According to r2SCAN, KC8 (potassium graphitide) in Fddd (r2SCAN structure, axes a < b < c) has a ballistic conductance per unit area across the (111) plane of 0.450 ×10¹⁵ S/m².
At the HSE06 level, Sc4NCl6 in Pbam (r2SCAN structure, axes c < a < b) shows a ballistic conductance per unit area across the (001) plane of 0.316 ×10¹⁵ S/m², a ballistic conductance per unit area across the (100) plane of 0.0320 ×10¹⁵ S/m², a ballistic conductance per unit area across the (010) plane of 0.0320 ×10¹⁵ S/m², a ballistic conductance per unit area across the (110) plane of 0.0313 ×10¹⁵ S/m², a ballistic conductance per unit area across the (101) plane of 0.303 ×10¹⁵ S/m² and a ballistic conductance per unit area across the (011) plane of 0.304 ×10¹⁵ S/m².
At the PBEsol level, BaZn5 in Cmcm (r2SCAN structure, axes c < b < a) shows a ballistic conductance per unit area across the (111) plane of 0.420 ×10¹⁵ S/m².
At the HSE06 level, YMg4Cu in Cmmm (r2SCAN structure, axes c < a < b) shows a ballistic conductance per unit area across the (111) plane of 0.466 ×10¹⁵ S/m².
At the LAK level, Pt3O4 (triplatinum tetroxide) in Pm-3n (r2SCAN structure) shows a ballistic conductance per unit area across the (001) plane of 0.393 ×10¹⁵ S/m², a ballistic conductance per unit area across the (110) plane of 0.447 ×10¹⁵ S/m² and a ballistic conductance per unit area across the (111) plane of 0.485 ×10¹⁵ S/m².
At the r²SCAN+SOC level, YNiSi3 in Cmmm (r2SCAN structure, axes a < c < b) shows a ballistic conductance per unit area across the (001) plane of 0.433 ×10¹⁵ S/m², a ballistic conductance per unit area across the (100) plane of 0.462 ×10¹⁵ S/m², a ballistic conductance per unit area across the (010) plane of 0.214 ×10¹⁵ S/m², a ballistic conductance per unit area across the (110) plane of 0.456 ×10¹⁵ S/m², a ballistic conductance per unit area across the (101) plane of 0.421 ×10¹⁵ S/m² and a ballistic conductance per unit area across the (011) plane of 0.428 ×10¹⁵ S/m².
At the PBEsol level, CaHg2 in P6/mmm (r2SCAN structure) shows a ballistic conductance per unit area across the (0001) plane of 0.505 ×10¹⁵ S/m², a ballistic conductance per unit area across the (10-10) plane of 0.448 ×10¹⁵ S/m², a ballistic conductance per unit area across the (11-20) plane of 0.456 ×10¹⁵ S/m² and a ballistic conductance per unit area across the (10-11) plane of 0.519 ×10¹⁵ S/m².
According to HSE06, C54 titanium disilicide in Fddd (r2SCAN structure, axes a < b < c) has a ballistic conductance per unit area across the (111) plane of 0.618 ×10¹⁵ S/m².